At the HSE06 hybrid DFT level, an As atom (bonded to 1 Al at 2.44 Å, 1 As at 2.49 Å, 1 Ga at 2.59 Å and 1 In at 2.70 Å; 4.8 Å from the defect's centre; 1.1 Å into the In0.5Ga0.5As from the interface) at a regular As-As bond with added H (charge +1; 1.4 Å into the In0.5Ga0.5As from the interface) in a stack of Al2O3 on In0.5Ga0.5As(001) with As termination (remark: one small model of the interface; the alloy is an ordered stand-in) shows an intrinsic-atomic-orbital (IAO) charge of As (ground state) of -0.14 e.